Simulation summary

Crystal & Space group & Method & Transverse sound velocity v$_{t}$ of the polycrystalline aggregate [km s⁻¹] & θ$_{D}$ from the mean sound velocity [K] \\
\hline
orthorhombic Ga$_{4}$S$_{4}$TeSe & Imm2 & r2SCAN & 2.359 & 263.9 \\
orthorhombic RbSnH & Ama2 & r2SCAN & 1.470 & 155.4 \\
monoclinic Ca$_{2}$Ge$_{2}$Te$_{3}$Se & Pm & PET-MAD-S 1.6 (machine-learned potential) & 2.352 & 251.3 \\
tetragonal AgIn$_{3}$Ga$_{2}$S$_{4}$Se$_{4}$ & P$\bar{4}$ & PBEsol & 1.836 & 209.2 \\
monoclinic BaSrZnAsSb & Pm & MACE-MPA-0 (machine-learned potential) & 1.746 & 179.5 \\
W4Si7Ge & Imm2 & PET-OMAD-S (machine-learned potential) & 4.014 & 552.5 \\
MnHfF6 & P-1 & PBEsol & 2.386 & 304.7 \\
monoclinic Na$_{2}$CdSiSe$_{2}$Te$_{2}$ & C2 & PBEsol & 1.454 & 161.4 \\